r²SCAN predicts that a H–C defect pair (Hᵢ–Cᵢ) in diamond cubic Si (Fd3̄m, no. 227) (charge +1, Cs symmetry, local vibrational mode: the 7th highest of 7, mostly of atoms other than the defect's H and C) has an ω_harm of 536 cm⁻¹ and a harmonic wavenumber ν̃ with the defect's carbon-12 atom replaced by carbon-13 of 534 cm⁻¹.